With HSE06, we obtain for Ge2N2O (Cmc2_1, No. 36) (-2% uniaxial strain along [010]) a computed band gap Eg of 4.43 eV. With PET-OMat-S (machine-learned potential), we obtain for InGa3AlP5 (indium gallium aluminum phosphide) (Cm, No. 8) a cell volume per atom of 21.9 A^3/atom. With MS1, we obtain for intermetallic Ta3MnRh4 (I4/mmm, No. 139) a net spin moment of 0.42 μB/atom. Calculations on Ga4AlP4As (Imm2) (-1.6% biaxial strain in the (010) plane) with MACE-MPA-0 (machine-learned potential) yield a cell volume per atom of 20.9 A^3/atom.